Relaxed structures from a DFT study of these cases:
- Si on Ga's site with added H near the interface of Si3N4 on the polar faces of GaN
- Si on Ga's site near the interface of Si3N4 on the polar faces of GaN

They can include metastable forms and reference structures, such as a clean host or a free molecule. Learned potentials proposed many of the starting structures, and made any amorphous part.

A periodic cell (Ga74H21N146Si51, charge -1), relaxed in r2SCAN:
292
Lattice="11.4786 0 0 -0.4415 11.4701 0 -0.2932 -0.2245 23.9293" pbc="T T T"
H 7.201 10.315 0.014
N 10.156 1.229 0.441
N 0.029 6.621 0.542
N 9.178 4.397 0.684
N 1.683 0.43 0.829
N 6.986 1.962 0.796
N 3.834 2.708 0.844
N 0.759 3.559 0.837
N 6.125 4.974 0.767
N 2.165 8.851 0.815
N 10.532 9.63 0.765
N 4.297 11.088 0.786
N 3.056 5.767 0.856
N 8.291 7.347 0.915
N 5.252 8.072 0.884
N 7.404 10.403 0.999
Ga 8.731 2.493 1.254
Ga 10.125 7.832 1.328
Ga 9.221 10.968 1.297
Ga 0.399 1.672 1.357
Ga 5.686 3.166 1.414
Ga 10.944 4.864 1.415
Ga 4.746 6.255 1.416
Ga 1.784 7.024 1.353
Ga 0.839 10.178 1.366
Ga 6.52 0.273 1.455
Ga 3.366 0.896 1.458
Ga 2.579 4.08 1.468
Ga 7.839 5.551 1.455
Ga 6.986 8.612 1.541
Ga 3.91 9.334 1.491
N 0.352 1.733 3.331
N 8.789 2.497 3.267
N 10.961 4.816 3.329
N 1.696 7.086 3.332
N 10.097 7.833 3.285
N 0.815 10.118 3.336
N 9.209 10.935 3.272
N 6.524 0.194 3.402
N 3.468 0.942 3.407
N 5.646 3.253 3.373
N 2.565 3.997 3.409
N 7.866 5.535 3.369
N 4.81 6.313 3.384
N 6.987 8.611 3.442
N 3.903 9.361 3.408
Ga 10.524 9.642 3.931
Ga 1.675 0.441 3.988
Ga 10.086 1.229 3.985
Ga 7.007 1.991 3.969
Ga 3.894 2.727 4.037
Ga 0.798 3.5 4.002
Ga 9.205 4.26 3.983
Ga 6.095 5.023 4.025
Ga 3.019 5.803 3.988
Ga -0.048 6.588 3.984
Ga 8.331 7.326 3.986
Ga 2.114 8.857 4.015
Ga 7.449 10.421 3.998
Ga 5.221 8.081 4.061
Ga 4.338 11.152 4.065
N 10.091 1.212 5.946
N 7.004 1.98 5.935
N 9.21 4.265 5.931
N 3.017 5.803 5.948
N -0.054 6.56 5.916
N 8.31 7.331 5.913
N 10.519 9.634 5.87
N 7.451 10.406 5.946
N 1.679 0.445 5.958
N 3.895 2.733 5.985
N 0.805 3.501 5.954
N 6.106 5.026 5.964
N 5.214 8.097 5.993
N 2.118 8.873 5.961
N 4.341 11.154 6.007
Ga 10.089 7.847 6.487
Ga 6.564 0.198 6.613
Ga 3.436 0.953 6.635
Ga 0.375 1.722 6.631
Ga 8.764 2.48 6.593
Ga 5.669 3.237 6.603
Ga 2.571 4.022 6.608
Ga 10.976 4.786 6.589
Ga 7.879 5.548 6.564
Ga 4.778 6.299 6.609
Ga 1.704 7.085 6.596
Ga 6.997 8.621 6.579
Ga 3.876 9.369 6.628
Ga 0.778 10.135 6.602
Ga 9.222 10.889 6.583
N 10.107 7.923 8.392
N 8.775 2.466 8.54
N 5.667 3.234 8.55
N 10.989 4.81 8.536
N 7.889 5.571 8.497
N 1.709 7.102 8.534
N 6.99 8.632 8.518
N 9.31 10.796 8.549
N 6.577 0.179 8.572
N 3.423 0.944 8.587
N 0.388 1.726 8.598
N 2.575 4.026 8.56
N 4.784 6.298 8.551
N 3.85 9.365 8.566
N 0.657 10.094 8.585
Ga 9.21 4.292 9.133
Ga -0.07 6.634 9.143
Ga 8.35 7.372 9.128
Ga 10.105 1.176 9.213
Ga 7.001 1.975 9.202
Ga 3.887 2.748 9.223
Ga 6.132 5.028 9.165
Ga 3.004 5.815 9.212
Ga 5.223 8.097 9.155
Si 10.485 9.508 9.216
Ga 7.492 10.381 9.226
Ga 4.327 11.141 9.193
Ga 1.667 0.41 9.309
Ga 0.826 3.526 9.25
Ga 2.076 8.876 9.266
N 8.381 7.43 11.034
N 10.065 1.285 11.134
N 9.202 4.37 11.05
N 6.157 5.022 11.107
N -0.069 6.71 11.055
N 5.254 8.082 11.086
N 4.302 11.12 11.125
N 6.999 1.986 11.164
N 3.908 2.801 11.173
N 0.825 3.575 11.23
N 3.004 5.846 11.154
N 2.125 8.904 11.22
N 7.479 10.434 11.187
N 1.752 0.481 11.275
Ga 10.957 4.941 11.648
Ga 6.507 0.173 11.734
Ga 8.783 2.595 11.706
Ga 7.901 5.678 11.716
Ga 4.805 6.28 11.71
Ga 10.158 8.182 11.691
Ga 7.027 8.618 11.716
Ga 0.358 1.744 11.849
Ga 5.684 3.257 11.777
Ga 1.66 7.108 11.829
Ga 3.93 9.307 11.769
Ga 3.518 1.006 11.851
Ga 2.596 4.091 11.924
Ga 9.172 11.072 12.001
N 10.603 9.971 12.238
Ga 0.944 10.202 12.178
H 0.225 1.597 13.388
H 3.833 1.171 13.453
N 6.098 0.007 13.562
N 8.934 2.948 13.567
N 10.808 5.173 13.587
N 8.05 5.747 13.642
N 5.005 6.105 13.607
N 9.983 7.716 13.622
N 6.995 8.267 13.599
N 2.944 4.274 13.807
N 1.406 7.153 13.758
N 4.085 8.67 13.762
N 5.572 3.156 13.857
N 8.98 0.056 14.012
H -0.011 4.49 13.98
H 6.542 3.399 14.094
Si 9.15 4.57 14.081
Si 8.414 7.392 14.145
H 4.281 9.609 14.142
N 1.71 9.855 14.061
Si 5.511 7.605 14.2
Si -0.222 6.823 14.263
Si 4.554 4.652 14.354
H 0.448 2.65 14.472
Si 2.414 8.335 14.515
H 9.301 10.992 14.476
Si 5.547 1.337 14.565
Si 6.934 11.211 14.661
Si 8.798 1.736 14.754
N 0.555 3.384 15.181
N 7.199 1.409 15.315
Si 2.174 3.898 15.276
Si 0.907 10.589 15.292
N 1.503 0.804 15.53
N 10.677 10.625 15.713
N 9.211 4.332 15.753
N 4.635 0.441 15.92
N 10.077 1.839 15.946
N 3.37 2.725 15.854
N 5.701 7.639 15.918
N 8.47 7.85 15.865
N 6.575 10.172 15.943
N -0.377 6.777 16.03
N 4.708 4.822 16.092
Si 10.614 3.457 16.187
N 2.815 8.017 16.208
Si -0.123 0.792 16.293
Si 3.008 1.165 16.293
H 9.049 5.125 16.359
N 1.956 5.242 16.414
Si 7.044 8.584 16.442
Si 9.811 7.578 16.897
Si 4.389 7.914 16.922
N 1.299 10.032 16.947
Si 5.257 10.855 16.928
Si 4.539 3.329 16.985
H 6.404 2.036 17.056
Si 3.454 5.385 17.21
Si 0.503 5.746 17.162
Si -0.357 10.192 17.328
N 11.071 4.203 17.631
Si 2.519 9.151 17.623
N 4.256 9.562 17.56
N 5.693 2.347 17.729
H 6.811 6.036 17.844
N 2.588 1.345 17.944
N -0.15 0.312 18.028
N 10.309 8.903 17.96
N 9.399 6.431 18.098
N 4.082 6.678 18.12
N 6.857 0.11 18.185
N 3.501 3.991 18.208
N 7.089 8.758 18.162
H 2.024 0.612 18.344
H 8.752 2.129 18.642
N 0.611 6.733 18.608
Si 7.929 5.984 18.798
Si 2.668 2.725 18.943
Si 7.372 10.349 18.888
N 9.633 2.196 19.147
Si 10.06 3.877 19.062
Si 5.921 1.264 19.155
N 8.352 4.418 19.343
Si 10.357 0.675 19.432
Si 10.567 6.503 19.379
N 2.117 8.831 19.362
N 8.977 10.658 19.524
Si 6.502 8.116 19.724
Si 10.111 9.283 19.657
Si 4.28 6.264 19.837
N 4.977 -0.071 19.963
N 1.29 3.017 19.97
Si 1.609 7.253 19.958
N 3.797 2.298 20.142
N 10.923 4.968 20.091
N 5.43 4.891 20.183
N 2.569 5.845 20.289
N 7.498 6.851 20.255
N 9.903 7.758 20.334
N 4.898 7.912 20.29
N 6.637 9.744 20.326
N 6.395 2.463 20.377
Si 7.112 4.029 20.44
N 2.142 0.305 20.522
Si 1.121 4.642 20.618
N -0.027 9.876 20.616
Si 1.719 10.05 20.597
Si 3.774 0.735 20.803
Si 4.893 3.357 20.764
Si 4.782 9.727 20.812
N 10.988 0.925 21.148
Si 1.129 1.587 21.059
H -0.385 10.693 21.126
Si 8.692 7.361 21.476
H 0.169 8.223 21.537
N 0.708 7.358 21.58
N 3.139 9.865 21.692
Si 7.261 10.085 21.922
N 8.362 0.278 22.152
N 7.361 4.291 22.18
N 0.773 4.819 22.328
N 8.204 8.736 22.328
N 4.515 3.629 22.423
N 9.542 6.016 22.371
N 5.532 10.141 22.415
H 7.562 0.815 22.508
N 4.078 0.932 22.481
Si 9.802 1.253 22.502
N 1.674 2.292 22.542
N 10.119 3.027 22.522
H 5.496 6.113 22.571
Si -0.165 6.226 22.652
Si 8.966 4.387 22.839
Si 5.784 4.714 22.947
Si 0.379 3.343 23.045
Si 4.05 10.821 22.965
Si 3.425 2.398 23.051
H 1.939 8.624 23.722
H 10.164 9.389 23.673
H 7.94 7.273 23.834
H 4.988 7.898 23.793

A periodic cell (Ga74H21N146Si51, charge +1), relaxed in HSE06:
292
Lattice="11.4786 0 0 -0.4415 11.4701 0 -0.2932 -0.2245 23.9293" pbc="T T T"
H 7.241 10.288 0.03
N 10.161 1.232 0.449
N 0.03 6.629 0.542
N 9.184 4.405 0.689
N 6.995 1.964 0.832
N 3.84 2.713 0.84
N 0.762 3.566 0.838
N 6.131 4.98 0.766
N 2.166 8.856 0.844
N 10.537 9.635 0.797
N 4.304 11.086 0.78
N 1.685 0.433 0.875
N 3.054 5.776 0.902
N 8.304 7.356 0.936
N 5.266 8.078 0.912
N 7.416 10.398 1.017
Ga 8.742 2.498 1.251
Ga 10.134 7.836 1.347
Ga 9.228 10.973 1.315
Ga 0.401 1.682 1.362
Ga 5.69 3.173 1.409
Ga 10.952 4.876 1.415
Ga 4.755 6.259 1.419
Ga 1.777 7.029 1.37
Ga 0.84 10.181 1.394
Ga 6.529 0.266 1.451
Ga 3.379 0.901 1.454
Ga 2.581 4.078 1.467
Ga 7.845 5.559 1.459
Ga 3.916 9.338 1.498
Ga 7 8.612 1.573
N 8.799 2.501 3.28
N 10.967 4.833 3.344
N 10.103 7.842 3.318
N 9.217 10.936 3.304
N 6.534 0.189 3.412
N 3.475 0.944 3.414
N 0.352 1.74 3.35
N 5.652 3.259 3.376
N 2.568 3.996 3.415
N 7.876 5.548 3.387
N 4.816 6.314 3.395
N 1.687 7.089 3.367
N 3.906 9.361 3.423
N 0.813 10.12 3.373
N 7.004 8.61 3.483
Ga 1.681 0.448 3.983
Ga 10.09 1.232 3.995
Ga 7.012 1.993 3.952
Ga 3.9 2.73 4.029
Ga 0.801 3.509 3.997
Ga 9.211 4.263 3.981
Ga 6.102 5.025 4.022
Ga 3.023 5.802 3.974
Ga -0.057 6.6 4.021
Ga 8.353 7.33 4.023
Ga 2.119 8.86 4.026
Ga 10.526 9.643 3.96
Ga 7.457 10.426 4.012
Ga 5.226 8.079 4.06
Ga 4.344 11.154 4.059
N 7.007 1.981 5.934
N 9.214 4.266 5.94
N 3.019 5.8 5.949
N 10.524 9.64 5.928
N 1.682 0.444 5.977
N 10.092 1.207 5.976
N 3.899 2.734 5.986
N 0.805 3.509 5.959
N 6.116 5.028 5.969
N -0.076 6.587 5.984
N 8.35 7.342 5.98
N 5.221 8.092 5.999
N 2.118 8.876 5.989
N 7.464 10.409 5.981
N 4.345 11.154 6.008
Ga 6.561 0.206 6.598
Ga 3.445 0.957 6.621
Ga 0.38 1.732 6.62
Ga 8.76 2.484 6.584
Ga 5.672 3.236 6.59
Ga 2.576 4.018 6.597
Ga 10.975 4.785 6.591
Ga 7.885 5.543 6.564
Ga 4.781 6.292 6.597
Ga 1.714 7.077 6.59
Ga 10.104 7.888 6.598
Ga 6.996 8.618 6.574
Ga 3.89 9.369 6.612
Ga 0.788 10.142 6.606
Ga 9.227 10.895 6.603
N 8.769 2.466 8.542
N 5.668 3.224 8.545
N 10.985 4.809 8.545
N 7.896 5.568 8.504
N 4.787 6.28 8.546
N 1.715 7.082 8.534
N 6.986 8.62 8.521
N 6.569 0.177 8.565
N 3.427 0.936 8.582
N 0.388 1.729 8.596
N 2.575 4.01 8.558
N 10.138 8.039 8.61
N 3.861 9.355 8.554
N 0.666 10.103 8.643
N 9.32 10.802 8.627
Ga 9.207 4.287 9.132
Ga -0.044 6.607 9.147
Ga 8.32 7.36 9.127
Ga 5.215 8.073 9.14
Ga 10.106 1.216 9.203
Ga 6.994 1.969 9.194
Ga 3.892 2.736 9.217
Ga 0.833 3.521 9.244
Ga 6.129 5.01 9.159
Ga 3.016 5.787 9.201
Ga 2.115 8.839 9.229
Ga 7.445 10.37 9.198
Ga 4.322 11.13 9.182
Ga 1.683 0.439 9.29
Si 10.538 9.666 9.258
N 8.334 7.363 11.029
N 10.063 1.232 11.134
N 9.199 4.329 11.051
N 6.14 4.971 11.108
N 3.005 5.792 11.143
N -0.058 6.619 11.055
N 5.24 8.034 11.073
N 10.538 9.708 11.094
N 4.276 11.08 11.114
N 6.992 1.952 11.157
N 3.892 2.741 11.169
N 0.827 3.518 11.237
N 2.147 8.816 11.172
N 7.418 10.381 11.155
N 1.703 0.41 11.254
Ga 6.467 0.154 11.724
Ga 8.769 2.559 11.702
Ga 10.959 4.854 11.66
Ga 7.868 5.608 11.719
Ga 4.797 6.238 11.711
Ga 10.084 7.872 11.695
Ga 6.988 8.57 11.706
Ga 5.661 3.204 11.78
Ga 1.677 7.034 11.822
Ga 3.935 9.27 11.755
Ga 9.107 10.997 11.83
Ga 3.483 0.95 11.867
Ga 0.352 1.708 11.856
Ga 2.607 4.042 11.928
Ga 0.952 10.093 11.983
H 3.686 1.083 13.442
H 0.214 1.5 13.393
N 8.955 2.952 13.545
N 6.11 0.014 13.555
N 10.797 5.206 13.584
N 8.098 5.78 13.625
N 5.022 6.087 13.602
N 9.999 7.843 13.592
N 6.979 8.274 13.588
N 1.397 7.127 13.732
N 4.054 8.673 13.736
N 2.953 4.275 13.798
N 9.038 -0.015 13.915
N 5.58 3.119 13.874
N 1.543 9.806 13.936
H -0.013 4.549 14.018
H 6.549 3.376 14.088
Si 9.16 4.574 14.081
Si 8.404 7.425 14.14
H 4.264 9.603 14.127
Si 5.494 7.597 14.196
Si -0.224 6.846 14.254
Si 4.554 4.638 14.365
H 0.46 2.656 14.463
Si 2.379 8.333 14.478
H 9.334 10.967 14.475
Si 5.631 1.336 14.603
Si 6.971 11.172 14.617
Si 8.857 1.714 14.707
N 0.557 3.406 15.148
Si 0.895 10.598 15.244
N 7.284 1.367 15.283
Si 2.18 3.912 15.273
N 1.532 0.802 15.503
N 9.209 4.321 15.742
N 10.675 10.65 15.67
N 3.371 2.743 15.845
N 8.473 7.862 15.843
N 4.67 0.471 15.902
N 10.117 1.836 15.897
N 5.696 7.646 15.902
N 6.594 10.172 15.922
N -0.395 6.791 16
N 4.703 4.83 16.091
Si 10.621 3.461 16.17
N 2.807 8.043 16.16
Si -0.088 0.803 16.282
Si 3.029 1.18 16.278
H 9.044 5.103 16.361
N 1.95 5.258 16.398
Si 7.04 8.586 16.437
Si 9.804 7.583 16.895
Si 4.378 7.928 16.897
N 1.288 10.019 16.877
Si 5.279 10.865 16.919
Si 4.533 3.34 16.987
H 6.422 2.058 17.077
Si 0.491 5.754 17.148
Si 3.442 5.393 17.206
Si -0.362 10.195 17.291
N 4.246 9.578 17.513
N 11.072 4.216 17.608
Si 2.512 9.164 17.593
N 5.687 2.354 17.721
H 6.811 6.048 17.843
N 2.594 1.356 17.922
N 10.302 8.913 17.93
N -0.137 0.311 17.998
N 9.401 6.43 18.083
N 4.061 6.7 18.098
N 7.086 8.768 18.149
N 6.844 0.119 18.173
N 3.496 4.003 18.203
H 2.054 0.612 18.337
N 0.603 6.751 18.578
H 8.737 2.145 18.697
Si 7.932 5.99 18.798
Si 2.679 2.726 18.941
Si 7.37 10.361 18.877
Si 10.067 3.891 19.049
N 9.661 2.209 19.112
Si 5.9 1.276 19.156
N 8.361 4.427 19.342
N 2.111 8.848 19.325
Si 10.371 0.684 19.416
Si 10.569 6.514 19.37
N 8.981 10.674 19.491
Si 10.11 9.297 19.633
Si 6.505 8.123 19.715
Si 4.278 6.277 19.821
Si 1.603 7.266 19.929
N 4.983 -0.073 19.955
N 1.31 3.029 19.971
N 3.829 2.284 20.115
N 10.938 4.98 20.072
N 5.428 4.902 20.179
N 7.501 6.858 20.247
N 2.564 5.862 20.265
N 9.896 7.774 20.313
N 4.898 7.925 20.265
N 6.645 9.751 20.315
N 6.404 2.479 20.365
Si 7.114 4.046 20.438
N 2.143 0.319 20.502
Si 1.132 4.658 20.611
N -0.023 9.889 20.58
Si 1.722 10.063 20.57
Si 3.778 0.725 20.801
Si 4.901 3.361 20.758
Si 4.787 9.736 20.799
N 10.995 0.935 21.136
Si 1.136 1.6 21.053
H -0.381 10.699 21.099
N 0.695 7.36 21.543
Si 8.694 7.371 21.467
H 0.149 8.219 21.493
N 3.143 9.885 21.665
Si 7.266 10.088 21.915
N 8.375 0.275 22.152
N 7.365 4.301 22.177
N 0.776 4.827 22.322
N 8.202 8.738 22.326
N 4.519 3.627 22.416
N 9.547 6.024 22.362
N 5.534 10.142 22.401
H 7.569 0.823 22.469
N 4.075 0.933 22.477
Si 9.81 1.255 22.5
N 1.677 2.298 22.541
N 10.123 3.029 22.529
H 5.487 6.115 22.569
Si -0.167 6.232 22.638
Si 8.971 4.394 22.838
Si 5.787 4.718 22.94
Si 3.429 2.401 23.046
Si 0.381 3.35 23.042
Si 4.056 10.822 22.954
H 10.175 9.393 23.707
H 5.017 7.91 23.824
H 1.928 8.631 23.754
H 7.957 7.293 23.856

A periodic cell (Ga74H21N146Si51, net moment 1 μB), relaxed in HSE06:
292
Lattice="11.4786 0 0 -0.4415 11.4701 0 -0.2932 -0.2245 23.9293" pbc="T T T"
H 7.25 10.28 0.021
N 10.163 1.231 0.444
N 0.03 6.627 0.539
N 9.184 4.403 0.685
N 6.998 1.96 0.82
N 3.841 2.712 0.838
N 0.763 3.565 0.835
N 6.134 4.977 0.764
N 2.172 8.851 0.831
N 10.542 9.631 0.785
N 4.306 11.085 0.775
N 1.69 0.43 0.862
N 3.06 5.771 0.889
N 8.306 7.352 0.93
N 5.27 8.073 0.902
N 7.42 10.395 1.008
Ga 8.744 2.495 1.25
Ga 10.136 7.833 1.342
Ga 9.233 10.969 1.307
Ga 6.534 0.263 1.444
Ga 3.383 0.899 1.45
Ga 0.406 1.679 1.355
Ga 5.694 3.169 1.406
Ga 10.952 4.872 1.412
Ga 4.758 6.256 1.417
Ga 1.783 7.024 1.361
Ga 0.847 10.177 1.382
Ga 2.585 4.077 1.465
Ga 7.847 5.556 1.457
Ga 3.922 9.334 1.489
Ga 7.004 8.609 1.565
N 0.361 1.733 3.338
N 8.806 2.493 3.272
N 10.973 4.823 3.336
N 10.111 7.832 3.307
N 9.226 10.929 3.29
N 6.543 0.183 3.401
N 3.486 0.937 3.404
N 5.661 3.251 3.37
N 2.577 3.989 3.409
N 7.882 5.538 3.38
N 4.825 6.307 3.389
N 1.698 7.08 3.352
N 3.918 9.355 3.411
N 0.825 10.112 3.357
N 7.012 8.603 3.47
Ga 10.537 9.635 3.947
Ga 1.692 0.442 3.974
Ga 10.099 1.224 3.989
Ga 7.02 1.985 3.953
Ga 3.91 2.723 4.028
Ga 0.81 3.501 3.994
Ga 9.218 4.255 3.979
Ga 6.11 5.017 4.022
Ga 3.033 5.795 3.975
Ga -0.044 6.589 4.01
Ga 8.358 7.321 4.014
Ga 2.132 8.85 4.014
Ga 7.467 10.418 4.007
Ga 5.236 8.073 4.058
Ga 4.356 11.147 4.055
N 7.019 1.97 5.927
N 0.819 3.497 5.949
N 9.226 4.253 5.931
N 3.034 5.79 5.943
N 10.54 9.626 5.903
N 1.701 0.438 5.956
N 10.106 1.196 5.96
N 3.914 2.725 5.98
N 6.127 5.016 5.965
N -0.057 6.567 5.962
N 8.355 7.327 5.962
N 5.237 8.083 5.993
N 2.141 8.861 5.968
N 7.478 10.399 5.966
N 4.362 11.144 6
Ga 6.58 0.194 6.604
Ga 3.462 0.945 6.62
Ga 0.394 1.718 6.614
Ga 8.774 2.47 6.585
Ga 5.687 3.224 6.595
Ga 2.589 4.008 6.596
Ga 10.987 4.77 6.587
Ga 7.898 5.53 6.564
Ga 4.796 6.284 6.599
Ga 1.727 7.067 6.586
Ga 10.116 7.865 6.567
Ga 7.013 8.611 6.576
Ga 3.906 9.36 6.613
Ga 0.812 10.131 6.578
Ga 9.244 10.881 6.596
N 8.785 2.447 8.534
N 5.685 3.212 8.546
N 10.996 4.787 8.536
N 7.912 5.549 8.501
N 4.805 6.274 8.544
N 1.731 7.071 8.526
N 10.154 7.993 8.542
N 7.009 8.615 8.517
N 6.596 0.165 8.564
N 3.452 0.923 8.575
N 0.406 1.713 8.579
N 2.591 4 8.552
N 3.883 9.347 8.552
N 0.707 10.089 8.575
N 9.353 10.775 8.594
Ga 9.221 4.262 9.144
Ga -0.03 6.586 9.14
Ga 8.34 7.347 9.118
Ga 5.239 8.07 9.146
Ga 10.124 1.191 9.21
Ga 7.015 1.955 9.209
Ga 3.906 2.724 9.217
Ga 0.846 3.503 9.241
Ga 6.144 5 9.162
Ga 3.031 5.779 9.201
Ga 2.131 8.833 9.23
Si 10.585 9.613 9.184
Ga 7.486 10.365 9.225
Ga 4.352 11.121 9.195
Ga 1.7 0.421 9.273
N 10.648 9.583 10.936
N -0.041 6.584 11.046
N 8.347 7.351 11.019
N 10.082 1.223 11.12
N 9.206 4.306 11.063
N 6.149 4.969 11.108
N 3.02 5.788 11.141
N 5.262 8.037 11.075
N 4.312 11.079 11.126
N 1.72 0.399 11.231
N 7.006 1.949 11.167
N 3.901 2.735 11.165
N 0.843 3.508 11.223
N 2.164 8.818 11.173
N 7.475 10.391 11.169
Ga 8.792 2.52 11.739
Ga 10.97 4.831 11.66
Ga 7.882 5.601 11.718
Ga 4.812 6.242 11.707
Ga 10.106 7.863 11.669
Ga 7.02 8.59 11.706
Ga 6.52 0.144 11.76
Ga 0.359 1.687 11.847
Ga 5.671 3.2 11.778
Ga 1.686 7.034 11.815
Ga 3.945 9.271 11.754
Ga 3.494 0.936 11.858
Ga 2.611 4.034 11.92
Ga 9.279 10.914 11.903
Ga 0.903 10.084 11.961
H 3.67 1.101 13.441
H 0.268 1.567 13.393
N 6.085 0.065 13.587
N 8.918 2.958 13.586
N 10.795 5.199 13.585
N 8.092 5.79 13.627
N 5.007 6.1 13.603
N 10.002 7.83 13.575
N 6.973 8.272 13.586
N 1.398 7.131 13.73
N 4.052 8.684 13.741
N 2.933 4.281 13.798
N 5.544 3.149 13.858
N 1.536 9.812 13.949
H -0.022 4.542 14.025
N 8.939 0.103 14.119
H 6.514 3.387 14.089
Si 9.148 4.582 14.086
Si 8.404 7.438 14.13
H 4.261 9.616 14.127
Si -0.226 6.845 14.245
Si 5.49 7.608 14.193
Si 4.535 4.652 14.357
H 0.435 2.667 14.472
Si 2.37 8.348 14.476
H 9.267 11.032 14.539
Si 5.559 1.376 14.617
Si 6.912 11.256 14.704
Si 8.783 1.757 14.802
N 0.542 3.411 15.165
Si 0.865 10.608 15.242
Si 2.164 3.916 15.271
N 7.17 1.459 15.368
N 1.492 0.815 15.517
N 10.654 10.657 15.697
N 3.353 2.741 15.848
N 9.206 4.353 15.754
N 8.467 7.89 15.839
N 4.612 0.463 15.923
N 5.686 7.652 15.905
N 6.533 10.186 15.947
N 10.078 1.872 15.974
N -0.402 6.806 16
N 4.683 4.83 16.09
Si 10.611 3.483 16.188
N 2.796 8.049 16.165
Si -0.127 0.814 16.296
Si 2.989 1.182 16.291
H 9.043 5.14 16.365
N 1.937 5.266 16.398
Si 7.024 8.606 16.43
Si 9.795 7.603 16.889
Si 4.366 7.934 16.899
N 1.281 10.036 16.886
Si 5.231 10.87 16.936
Si 4.512 3.341 16.99
H 6.376 2.049 17.062
Si 0.482 5.77 17.147
Si 3.429 5.399 17.203
Si -0.365 10.207 17.305
N 4.226 9.573 17.542
N 11.065 4.24 17.624
Si 2.495 9.166 17.594
N 5.66 2.354 17.731
H 6.799 6.056 17.844
N 2.558 1.371 17.935
N 10.3 8.921 17.942
N -0.146 0.317 18.02
N 9.388 6.448 18.081
N 4.05 6.703 18.099
N 7.081 8.772 18.149
N 6.828 0.123 18.183
N 3.478 4.012 18.207
H 1.99 0.641 18.337
N 0.594 6.76 18.583
H 8.756 2.154 18.657
Si 7.923 6.001 18.794
Si 2.658 2.739 18.947
Si 7.357 10.367 18.876
N 9.649 2.22 19.136
Si 10.061 3.902 19.058
Si 5.894 1.283 19.154
N 8.351 4.437 19.339
N 2.095 8.853 19.333
Si 10.358 0.691 19.427
Si 10.557 6.526 19.366
N 8.966 10.68 19.503
Si 10.1 9.306 19.638
Si 6.495 8.128 19.711
Si 4.266 6.283 19.819
Si 1.592 7.273 19.934
N 4.969 -0.06 19.957
N 1.286 3.039 19.976
N 3.798 2.303 20.132
N 10.923 4.996 20.082
N 5.417 4.91 20.18
N 7.49 6.864 20.247
N 2.553 5.869 20.271
N 9.887 7.781 20.318
N 4.888 7.929 20.266
N 6.631 9.756 20.314
N 6.388 2.487 20.366
Si 7.103 4.053 20.434
N 2.131 0.323 20.511
Si 1.117 4.668 20.613
N -0.035 9.893 20.594
Si 1.71 10.068 20.576
Si 3.764 0.738 20.801
Si 4.888 3.37 20.758
Si 4.776 9.743 20.796
N 10.986 0.938 21.145
Si 1.126 1.606 21.056
H -0.391 10.706 21.11
Si 8.683 7.377 21.466
H 0.14 8.227 21.501
N 0.687 7.367 21.551
N 3.134 9.887 21.668
Si 7.256 10.094 21.91
N 8.366 0.28 22.156
N 7.361 4.304 22.174
N 0.768 4.833 22.324
N 8.191 8.744 22.324
N 4.516 3.633 22.419
N 9.537 6.031 22.366
N 5.526 10.148 22.398
H 7.563 0.823 22.489
N 4.069 0.937 22.477
Si 9.804 1.258 22.502
N 1.673 2.304 22.542
N 10.119 3.034 22.528
H 5.487 6.117 22.572
Si -0.175 6.236 22.638
Si 8.967 4.397 22.836
Si 5.786 4.719 22.94
Si 3.425 2.405 23.044
Si 0.377 3.354 23.041
Si 4.049 10.826 22.951
H 1.937 8.626 23.74
H 10.178 9.389 23.696
H 7.959 7.284 23.85
H 5.021 7.902 23.813
